DFT (r2SCAN) gives the 14 O atoms (those within 4 Å of the defect) at an O vacancy (charge 0; the missing O was bonded to 1 In and 2 Ga; nearest metals Ga at 1.7 Å, Ga at 2.0 Å, In at 2.4 Å, In at 2.9 Å and Ga at 3.7 Å) in amorphous In-Ga oxide (In:Ga = 2:1) (remark: not checked against measurements; a learned potential made the glass; it may ionize in a larger cell) a mean initial-state O 1s binding-energy shift (relative to the same atoms without the defect) of 0.09 eV.